Calculated properties

## KNa4LiAlAs3 (P-1)
r2SCAN meta-GGA results
modulus of rigidity: 17 GPa
Young's modulus (Y): 41 GPa

## TbBeGeH (P4/nmm)
r2SCAN meta-GGA results
modulus of rigidity: 64 GPa
Young's modulus (Y): 156 GPa

## Re$_{9}$Ir (Amm2)
r2SCAN meta-GGA results
modulus of rigidity: 198 GPa
Young's modulus (Y): 508 GPa

## TlAgBi$_{2}$Te$_{4}$ (R$\bar{3}$m)
r2SCAN+rVV10 results
modulus of rigidity: 15.2 GPa
Young's modulus (Y): 40.8 GPa

## Cs4Sn2Br3Cl9 (Amm2)
r2SCAN meta-GGA results
modulus of rigidity: 6 GPa
Young's modulus (Y): 16 GPa

## MgTi3N4 (R-3m)
r2SCAN meta-GGA results
modulus of rigidity: 183 GPa
Young's modulus (Y): 443 GPa

## Li$_{2}$CdZnGa$_{6}$As$_{8}$ (Pmm2)
r2SCAN+rVV10 results
modulus of rigidity: 45 GPa
Young's modulus (Y): 111 GPa

## LaNiGa2 (I41/amd)
r2SCAN meta-GGA results
modulus of rigidity: 48 GPa
Young's modulus (Y): 121 GPa

## TlSbO$_{2}$ (Pbcm)
r2SCAN meta-GGA results
modulus of rigidity: 14 GPa
Young's modulus (Y): 33 GPa

## Cs4HgGa2SiTe8 (Cc)
r2SCAN meta-GGA results
modulus of rigidity: 7 GPa
Young's modulus (Y): 19 GPa

## Be$_{2}$CoTe$_{3}$ (Imm2)
r2SCAN+rVV10 results
modulus of rigidity: 33 GPa
Young's modulus (Y): 84 GPa

## KIrO$_{2}$ (R$\bar{3}$m)
r2SCAN meta-GGA results
modulus of rigidity: 80 GPa
Young's modulus (Y): 201 GPa

## Ta$_{4}$O (P2/c)
DFT (PBEsol) results
modulus of rigidity: 86 GPa
Young's modulus (Y): 232 GPa

## MgMnTi3O8 (R3m)
r2SCAN+U results
modulus of rigidity: 50 GPa
Young's modulus (Y): 133 GPa

## YbCuO$_{2}$ (R$\bar{3}$m)
r2SCAN+U results
modulus of rigidity: 36 GPa
Young's modulus (Y): 99 GPa

## LiCu$_{2}$VS$_{4}$ (P$\bar{4}$2m)
r2SCAN meta-GGA results
modulus of rigidity: 15 GPa
Young's modulus (Y): 39 GPa